formula, system, functional, remark, +1/0 trap level above the valence band edge of amorphous InGaZn₄O₇ [eV]
O vacancy with added S near the amorphous Al₂O₃/amorphous InGaZn₄O₇ interface, 0.1 Å into the a-Al₂O₃ from interface 1, HSE06, one site in one model; a metastable level; the glass itself may hold the carrier; includes a wider rearrangement of the stack; this method missed its lab check, 0.70
Ga_Hf near the a-HfO₂/a-InGaZn₄O₇ interface, "0.7 Å from interface 1 in a-HfO₂, coordinated by 5 O", TASK, one site in one model; a metastable level in HSE06; the glass itself may hold the carrier; the same calculation in HSE06 missed its lab check, 0.21